Calculations on monoclinic Ag-Cu compound Ag4Cu (C2/m) with DFT-HSE06 yield a density of states within about 0.2 eV of the Fermi level of 0.226 states/eV per atom. Calculations on Pb_{Si} in tetragonal magnesium lanthanum silicide (Mg2LaSi2) (P4/mmm) (sublattice concentration 1/16) with DFT-HSE06 yield a substitution energy of 0.85 eV.